Calculated properties

[WC] Ag4HfSTe3 (Cm, monoclinic): calculated E_gap = 1.23 eV
[HSE06 hybrid DFT] AlC2TaTi2 (P3m1, trigonal): calculated E_gap = 0.00 eV